When YSc3Ni4 in R-3m is calculated with r²SCAN, the Bader partial charge averaged over Y sites is 1.52 e, the Bader partial charge averaged over Sc sites is 1.46 e and the Bader partial charge averaged over Ni sites is -1.48 e.

When K2CuUCl8 in P2/m is calculated with r2SCAN+U, the Bader partial charge averaged over K sites is 0.88 e, the Bader partial charge averaged over Cu sites is 0.70 e, the Bader partial charge averaged over U sites is 2.53 e and the Bader partial charge averaged over Cl sites is -0.62 e.

We ran r²SCAN on YAu2Ga3 in C2/m and found that its Bader partial charge averaged over Y sites is 1.75 e, its Bader partial charge averaged over Au sites is -1.23 e and its Bader partial charge averaged over Ga sites is 0.24 e.

When C11H9N5OS in P-1 is calculated with r2SCAN+rVV10, the Bader partial charge averaged over C sites is 0.27 e, the Bader partial charge averaged over H sites is 0.14 e, the Bader partial charge averaged over O sites is -1.11 e, the Bader partial charge averaged over N sites is -0.66 e and the Bader partial charge averaged over S sites is 0.12 e.